Within TASK, an N vacancy with added F near the interface of pseudomorphic Al0.25Ga0.75N on GaN(0001) (1.6 Å into the GaN from interface 1, the Ga face, (0001), of GaN against Al0.25Ga0.75N) (remark: one site in one model; the same calculation in HSE06 missed its lab check) is found to have a +2/0 trap level above the GaN valence band edge of 2.43 eV.

a Ga dangling bond (backed by three N) near the interface of Si3N4 on the polar faces of GaN (0.6 Å into the GaN from interface 1, the Ga face, (0001), of GaN against Si3N4) was studied in r²SCAN (remark: one site in one model; a metastable level in HSE06; the same calculation in HSE06 failed its lab check on Si and SiC), where its +1/0 trap level above the GaN valence band edge equals 1.97 eV.

Within HISS, an O vacancy near the interface of a SiO2 layer on the polar faces of GaN (depth 1.4 Å in a-SiO2 from interface 2 with the N face (000-1) of GaN, site with 2 Si neighbours) (remark: one site in one model; a metastable level in HSE06; the same calculation in HSE06 missed its lab check) is found to have a +1/0 trap level above the GaN valence band edge of 1.56 eV.

Within HISS, oxygen vacancy near the Al2O3/GaN(0001) interface (depth 0.8 Å in a-Al2O3 from interface 1 with the Ga face (0001) of GaN) (remark: one site in one model; a metastable level in HSE06; the same calculation in HSE06 missed its lab check) is found to have a +1/0 trap level above the GaN valence band edge of 2.29 eV.

Within HSE, interstitial H near the interface of pseudomorphic Al0.5Ga0.5N on GaN(0001) (2.4 Å into the Al0.5Ga0.5N from interface 1, the Ga face, (0001), of GaN against Al0.5Ga0.5N, bonded to 1 N at charge +1, bonded to 2 Al + 1 Ga at charge -1) (remark: one site in one model; a metastable level; this method missed its lab check) is found to have a 0/-1 trap level above the GaN valence band edge of 1.91 eV, an E_c − E(0/-1), GaN of 1.30 eV, a 0/-1 trap level above the Al0.5Ga0.5N valence band edge of 2.21 eV and an E_c − E(0/-1), Al0.5Ga0.5N of 1.94 eV.

an N dangling bond (backed by three Ga) with S in place of the N near the interface of Al2SiO5 on GaN(0001) (1.2 Å into the GaN from its (000-1) nitrogen-face interface with Al2SiO5 (interface 2)) was studied in HISS (remark: one site in one model; the same calculation in HSE06 missed its lab check), where its +1/0 trap level above the GaN valence band edge equals 1.54 eV.